DFT results

trigonal B2Al4P5As (P3m1, no. 156), biaxially strained by +1.5% in the (0001) plane; HSE06; calculated energy gap: 1.4 eV